An In atom (neighbours O at 2.13, 2.16, 2.18, 2.20, 2.24 and 2.42 Å; nearest metal Zn at 3.27 Å; 3.95 Å from the defect) at an O vacancy holding one H (charge 0; as H on metal; the missing O was bonded to 2 In and 1 Ga; nearest metals Ga at 1.7 Å, In at 2.6 Å, Ga at 2.9 Å, Zn at 3.2 Å and Ga at 3.5 Å) in amorphous InGaZnO4 of low density (5.53 g/cm³) was studied in r2SCAN (remark: a learned potential made the glass; it may ionize in a larger cell; this form is never the stable one in HSE06), where its integrated s spin density within the atom's PAW sphere equals 0.005 electrons, its p contribution to the atom's net spin in its projector augmented-wave (PAW) sphere equals 0.001 electrons and its n$_{d}$↑ − n$_{d}$↓ in the atom's PAW sphere equals 0.000 electrons.
Within LAK on r2SCAN geometries, an In atom (neighbours O at 2.04, 2.10, 2.13 and 2.25 Å; nearest metal Ga at 3.07 Å; 2.04 Å from the defect) at an O vacancy (charge +1; the missing O was bonded to 2 In, 1 Ga and 1 Zn; nearest metals In at 2.0 Å, In at 2.0 Å, Ga at 2.2 Å, Zn at 2.5 Å and Zn at 3.6 Å) in amorphous In-Ga-Zn oxide (In:Ga:Zn = 1:3:2) (remark: a learned potential made the glass; this form is never the stable one in HSE06) is found to have an integrated s spin density within the atom's PAW sphere of 0.033 electrons, a p contribution to the atom's net spin in its projector augmented-wave (PAW) sphere of 0.027 electrons and a n$_{d}$↑ − n$_{d}$↓ in the atom's PAW sphere of 0.005 electrons.